{"formula": "freestanding ZrO2 membrane with (110) faces and 8 cation layers, derived from the polar oIII polymorph (Pca2_1)", "case": "uncapped clean surfaces, c-axis polar", "xc": "r2SCAN+rVV10", "remark": "not checked against measurements", "γ_surf (mean of both faces) [J/m^2]": 1.89, "total energy relative to the bulk m-phase (P21/c) [meV per cation]": 581.4, "E(parent bulk) − E(monoclinic P21/c bulk) [meV per cation]": 34.8, "abs. face-to-face vacuum-level offset [eV]": 0.00}
{"formula": "anatase TiO2 (100) (bulk I41/amd, free-standing slab, 9 cation layers)", "case": "zero adsorbate coverage", "xc": "r2SCAN+rVV10", "remark": "not checked against measurements", "γ_surf (mean of both faces) [J/m^2]": 0.99, "abs. face-to-face vacuum-level offset [eV]": 0.01}
{"formula": "a free-standing (111) film of 3 cation layers cut from non-polar orthorhombic (Pbcn) Hf0.5Zr0.5O2", "case": "indexed on a 4.9 × 5.7 × 5.2 Å cell, Hf and Zr in alternate planes, bare", "xc": "r2SCAN+rVV10", "remark": "not checked against measurements; it may have no barrier to the lower form; only metastable", "γ_surf (mean of both faces) [J/m^2]": 1.60, "total energy relative to the bulk m-phase (P21/c) [meV per cation]": 934.6, "ΔE above the lowest-energy configuration found for the same film [meV per cation]": 83, "abs. face-to-face vacuum-level offset [eV]": 0.09}
{"formula": "a free-standing (101) film of 5 cation layers cut from tetragonal (P42/nmc) HfO2", "case": "indexed on a 3.6 × 3.6 × 5.2 Å cell, 1×2 cell, bare", "xc": "LDA on r2SCAN+rVV10 geometries", "remark": "not checked against measurements; it may have no barrier to the lower form; only metastable", "γ_surf (mean of both faces) [J/m^2]": 1.46, "total energy relative to the bulk m-phase (P21/c) [meV per cation]": 522.5, "abs. face-to-face vacuum-level offset [eV]": 0.01}
{"formula": "a free-standing (10-10) film of 12 cation layers cut from α (corundum, R-3c) Al2O3", "case": "indexed on a 4.8 × 4.8 × 13.0 Å cell, with 2 × (O added as a peroxide) on each face per 62 Å² cell", "xc": "r2SCAN+rVV10", "remark": "not checked against measurements", "γ_surf (mean of both faces, relative to the crystal and free O2 at 0 K) [J/m^2]": 2.45, "energy above the bulk α polymorph (corundum, R-3c) plus free O2 at 0 K [meV per cation]": 392.6, "chemisorption energy per O from O2 as a peroxo species on the bare film (negative when favoured) [eV]": -0.399, "abs. face-to-face vacuum-level offset [eV]": 0.00}
{"formula": "(110) slab in vacuum with 6 cation layers cleaved from bulk rock-salt AlN (space group Fm-3m)", "case": "zero adsorbate coverage", "xc": "PBEsol on r2SCAN+rVV10 geometries", "remark": "not checked against measurements", "γ_surf (mean of both faces) [J/m^2]": 3.40, "relative energy (bulk P63mc wurtzite taken as zero) [meV per cation]": 1020.6, "energy of the crystal that it was cut from relative to the bulk wurtzite (P63mc) phase [meV per cation]": 207.2, "abs. face-to-face vacuum-level offset [eV]": 0.00}
{"formula": "free-standing β-Ga2O3 (001) slab (C2/m phase) with 6 cation layers", "case": "2×1 slab supercell, top and bottom each binding 2 HCl per 37 Å² cell, (hkl) in the 12.2 × 3.0 × 5.8 Å setting", "xc": "one-shot HSE06 on r2SCAN+rVV10 orbitals and geometries", "remark": "not checked against measurements", "γ_surf (mean of both faces, relative to the crystal and free HCl at 0 K) [J/m^2]": -0.40, "energy relative to the bulk β (C2/m) phase and free HCl at 0 K [meV per cation]": -78.1, "adsorption energy per HCl relative to the bare film (negative if favorable) [eV]": -2.151}
{"formula": "(110) slab in vacuum with 10 cation layers cleaved from bulk rock-salt MgO (space group Fm-3m)", "case": "5 adsorbed H2O per face in a 2×2 cell (50 Å²)", "xc": "r2SCAN+rVV10", "remark": "this method missed its lab check", "γ_surf (mean of both faces, relative to the crystal and free H2O at 0 K) [J/m^2]": -0.68, "adsorption energy per H2O relative to the bare film (negative if favorable) [eV]": -2.095}